First-principles data

1. amorphous In2O3, O atom (bonded to 4 In; 3.83 Å from the defect) at interstitial H (charge +1; as a hydroxyl; nearest metals In at 2.5 Å, In at 2.6 Å, In at 2.6 Å, In at 3.0 Å and In at 3.4 Å): HSE06 on r²SCAN geometries (remark: such values missed their lab check; a learned potential made the glass; the sign means little, as η is near 1) nuclear quadrupole coupling constant C_Q of ¹⁷O -2.63 MHz
2. amorphous phase of In-Ga-Zn-O with 3:1:2 cation stoichiometry, O atom (bonded to 2 In, 1 Ga and 1 Zn; 3.04 Å from the defect) at interstitial H (charge -1; as H on metal; nearest metals Zn at 1.7 Å, In at 1.8 Å, In at 2.8 Å, In at 2.8 Å and Ga at 3.4 Å): HSE06 on r²SCAN geometries (remark: such values missed their lab check; a learned potential made the glass; usually not the lowest form at this charge) nuclear quadrupole coupling constant C_Q of ¹⁷O 1.54 MHz
3. amorphous phase of In-Ga-Zn-O with 3:2:1 cation stoichiometry, O atom (bonded to 3 In and 1 Zn; 2.90 Å from the defect) at an O vacancy holding one H (charge -1; as H on metal; the missing O was bonded to 2 In and 1 Ga; nearest metals Ga at 1.9 Å, In at 2.3 Å, In at 2.3 Å, In at 3.3 Å and In at 3.5 Å): HSE06 on r²SCAN geometries (remark: such values missed their lab check; a learned potential made the glass; it may ionize in a larger cell; metals trap two of the electrons, and in HSE06 such forms are almost never as stable as charge +1) nuclear quadrupole coupling constant C_Q of ¹⁷O -3.58 MHz
4. Ga-Zn-O in the amorphous phase (Ga:Zn at. ratio 1:2), O atom (of a hydroxyl; neighbours Ga at 1.87 Å (which has 4 O), Zn at 2.03 Å (4 O); H at 0.976 Å; 0.98 Å from the defect) at interstitial H (charge -1; as a hydroxyl; nearest metals Ga at 2.3 Å, Zn at 2.4 Å, Ga at 2.6 Å, Ga at 2.7 Å and Zn at 2.8 Å): LAK on r²SCAN geometries (remark: such values missed their lab check; a learned potential made the glass; it may ionize in a larger cell; metals trap two of the electrons, and in HSE06 such forms are almost never as stable as charge +1) nuclear quadrupole coupling constant C_Q of ¹⁷O 6.85 MHz, asymmetry parameter η of the electric field gradient tensor 0.66
5. amorphous In-Zn oxide (In:Zn = 1:3), O atom (bonded to 4 Zn at 1.90 to 2.05 Å), defect-free, quenched sample 7: LAK on r²SCAN geometries (remark: such values missed their lab check; a learned potential made the glass) nuclear quadrupole coupling constant C_Q of ¹⁷O 1.59 MHz
6. amorphous phase of In-Ga-Zn-O with 1:4:1 cation stoichiometry, O atom (bonded to 1 In and 2 Ga at 1.82 to 2.10 Å), defect-free, quenched sample 7: r²SCAN with semicore states (remark: such values missed their lab check; a learned potential made the glass) nuclear quadrupole coupling constant C_Q of ¹⁷O 4.75 MHz
7. amorphous phase of In-Ga-Zn-O with 4:1:1 cation stoichiometry, O atom (bonded to 3 In and 1 Zn; 3.33 Å from the defect) at an O vacancy holding two H (charge +2; as one H on metal and a hydroxyl; the missing O was bonded to 3 In; nearest metals In at 2.1 Å, In at 2.1 Å, In at 2.2 Å, In at 3.0 Å and In at 3.5 Å): r2SCAN (remark: such values missed their lab check; a learned potential made the glass; the structure isn't a minimum in HSE06) nuclear quadrupole coupling constant C_Q of ¹⁷O -2.92 MHz, asymmetry parameter η of the electric field gradient tensor 0.24
8. amorphous In-Ga oxide (In:Ga = 2:1), O atom (bonded to 3 In; 3.51 Å from the defect) at an O vacancy with one H 4.4 Å away (charge +1; as H on metal; the missing O was bonded to 1 In and 2 Ga; the metals nearest to the vacant site are Ga at 2.1 Å, Ga at 2.5 Å, In at 2.7 Å, In at 3.1 Å and Ga at 3.2 Å): r2SCAN (remark: such values missed their lab check; a learned potential made the glass) nuclear quadrupole coupling constant C_Q of ¹⁷O 6.04 MHz, asymmetry parameter η of the electric field gradient tensor 0.61
9. amorphous Ga-Zn oxide (Ga:Zn = 1:1), O atom (bonded to 3 Ga; 3.38 Å from the defect) at an O vacancy (charge 0; the missing O was bonded to 3 Ga; nearest metals Ga at 1.6 Å, Ga at 1.7 Å, Ga at 2.4 Å, Zn at 3.0 Å and Zn at 3.4 Å): r2SCAN (remark: such values missed their lab check; a learned potential made the glass) nuclear quadrupole coupling constant C_Q of ¹⁷O 5.23 MHz, asymmetry parameter η of the electric field gradient tensor 0.47
10. amorphous Ga2O3, O atom (bonded to 3 Ga; 2.63 Å from the defect) at interstitial H (charge -1; as H on metal; nearest metals Ga at 1.6 Å, Ga at 2.3 Å, Ga at 3.0 Å, Ga at 3.1 Å and Ga at 3.2 Å): HSE06 on r²SCAN geometries (remark: such values missed their lab check; a learned potential made the glass; usually not the lowest form at this charge) nuclear quadrupole coupling constant C_Q of ¹⁷O -3.56 MHz
11. amorphous Ga-Zn oxide (Ga:Zn = 5:1), O atom (bonded to 2 Ga and 1 Zn; 3.74 Å from the defect) at interstitial H (charge -1; as H on metal; nearest metals Zn at 1.7 Å, Ga at 1.7 Å, Ga at 2.6 Å, Ga at 2.6 Å and Ga at 3.3 Å): r2SCAN (remark: such values missed their lab check; a learned potential made the glass; usually not the lowest form at this charge) nuclear quadrupole coupling constant C_Q of ¹⁷O 5.56 MHz, asymmetry parameter η of the electric field gradient tensor 0.29
12. amorphous phase of In-Ga-Zn-O with 10:1:1 cation stoichiometry, O atom (bonded to 3 In; 1.93 Å from the defect) at an O vacancy holding two H (charge +2; as one H on metal and a hydroxyl; the missing O was bonded to 3 In and 1 Ga; nearest metals Ga at 1.8 Å, In at 2.2 Å, In at 2.5 Å, In at 2.8 Å and In at 3.6 Å): r2SCAN (remark: such values missed their lab check; a learned potential made the glass; includes a lasting rearrangement of the glass; the sign means little, as η is near 1) nuclear quadrupole coupling constant C_Q of ¹⁷O -4.45 MHz, asymmetry parameter η of the electric field gradient tensor 0.94